Simulation summary

Compound & Space group & Theory & Result \\
\hline
Hf3Zr3AlBi2 & P-62m & r²SCAN & volume-normalized absorption cross section of a small nanosphere in water (400–700 nm) 14 μm²/μm³; volume-normalized absorption cross section of a small nanosphere in water (700–1350 nm) 3.8 μm²/μm³ \\
NiP3O9 & P212121, No. 19 & r2SCAN+U & formation energy -2.07 eV per atom \\
SrCu2In3 & P6/mmm & r²SCAN & unscreened Drude plasma energy 5.87 eV; lowest plasmon frequency 11.65 eV; LSPR quality factor −ε′/ε″ (λ = 633 nm) 0.58; solar absorptivity of the opaque material 32 %; luminous transmittance of a 10 nm thick film 26 %; spectral width of the indefinite-permittivity range 0.00 eV \\
Ni2Rh2GeSi & Pmc21, No. 26 & r²SCAN & volume-normalized absorption cross section of a small nanosphere in water (400–700 nm) 14 μm²/μm³; volume-normalized absorption cross section of a small nanosphere in water (700–1350 nm) 5.2 μm²/μm³ \\
RbHgFe2Br8 & P-1, No. 2 & r2SCAN+U+rVV10 & net magnetic moment μ 0.00 Bohr magnetons per atom \\
ZrMn4Pt15 & P4/mmm, No. 123 & r²SCAN & n(Zr 4d) per atom summed over filled states 2.9; Zr 4d-band center vs. EF (occupied states) -3.77 eV; n(Mn 3d) per atom summed over filled states 5.5; Mn 3d-band center vs. EF (occupied states) -2.85 eV; n(Pt 5d) per atom summed over filled states 9.0; Pt 5d-band center vs. EF (occupied states) -3.47 eV \\
Cs2Bi2USe6 & C2/m, No. 12 & r2SCAN+rVV10 & electron effective mass along a direction 5° from [100] 23 m₀; effective mass of electrons along the crystallographic b axis 34 m₀ \\
Cu5Zn & Amm2, No. 38 & r²SCAN & reflectance at 450 nm 65 %; reflectance at 550 nm 74 %; reflectance at 633 nm 79 %; reflectance at 650 nm 80 % \\